Simulation summary

1. D022 Al₃V [#139], [100], [001] shear strain component = +6.75%: PET-OMat-S (machine-learned potential) total energy per atom referenced to zero strain 20.16 meV atom⁻¹, σ_shear 6.567 GPa
2. InK₃Br₄ [#139], (001) in-plane biaxial strain of +1.2%: DFT-PBEsol total energy per atom referenced to zero strain 1.299 meV atom⁻¹, mean biaxial stress (tension positive) 0.478 GPa
3. ZnCd₂MgO₄ [#160], [0001], [112̄0] shear strain component = +5.4%: DFT (LDA) total energy per atom referenced to zero strain 1.882 meV atom⁻¹, σ_shear 0.823 GPa
4. RbHS [Cmcm], +2% biaxial strain in the (001) plane: DFT (LDA) total energy per atom referenced to zero strain 1.245 meV atom⁻¹, mean biaxial stress (tension positive) 0.477 GPa
5. Ca₅SrO₆ [#12], (001) in-plane biaxial strain of -1.5%: DFT-r2SCAN total energy per atom referenced to zero strain 4.885 meV atom⁻¹, mean biaxial stress (tension positive) -3.709 GPa
6. α-quartz GeO₂, [11̄00], [112̄0] shear strain component = +2.25%: DFT-PBEsol total energy per atom referenced to zero strain 0.367 meV atom⁻¹, σ_shear 0.384 GPa
7. YSc3In2N6 [P3m1], +4.5% biaxial strain in the (10-10) plane, other dimensions held: DFT-r2SCAN total energy per atom referenced to zero strain 66.59 meV atom⁻¹, mean biaxial stress (tension positive) 17.31 GPa
8. kesterite ZnAg₂SiS₄, uniaxial [110] strain of +0.8%: DFT-r2SCAN total energy per atom referenced to zero strain 0.252 meV atom⁻¹, σ_uniaxial (tensile > 0) 0.488 GPa
9. wurtzite InAs, uniaxial [0001] strain of -1.6%: vdW-DF2 total energy per atom referenced to zero strain 1.916 meV atom⁻¹, σ_uniaxial (tensile > 0) -1.170 GPa
10. SiN2 [Pa-3], +2% uniaxial strain along [111]: DFT-r2SCAN total energy per atom referenced to zero strain 7.848 meV atom⁻¹, σ_uniaxial (tensile > 0) 17.07 GPa
11. Sr3SSe2 [P-3m1], -0.5% uniaxial strain along [1-100]: LAK total energy per atom referenced to zero strain 0.215 meV atom⁻¹, σ_uniaxial (tensile > 0) -0.356 GPa
12. Sc₅LaO₉ [#8], -2.4% [010] uniaxial strain, lateral dimensions fixed: SevenNet-l3i5 (machine-learned potential) total energy per atom referenced to zero strain 5.927 meV atom⁻¹, σ_uniaxial (tensile > 0) -6.602 GPa
13. CrMo3Ru2 [R-3m], +2.4% biaxial strain in the (11-20) plane, other dimensions held: vdW-DF2 total energy per atom referenced to zero strain 25.51 meV atom⁻¹, mean biaxial stress (tension positive) 9.954 GPa
14. InGaSTe2 [Cc], -1.5% biaxial strain in the (001) plane: DFT (LDA) total energy per atom referenced to zero strain 3.183 meV atom⁻¹, mean biaxial stress (tension positive) -1.228 GPa
15. Al₂Se₅ [#12], uniaxial [010] strain of -3%: SCAN+rVV10 total energy per atom referenced to zero strain 7.013 meV atom⁻¹, σ_uniaxial (tensile > 0) -3.002 GPa
16. Al₄CdP₄Te [#160], uniaxial [112̄0] strain of -2%: DFT-r2SCAN total energy per atom referenced to zero strain 3.278 meV atom⁻¹, σ_uniaxial (tensile > 0) -2.329 GPa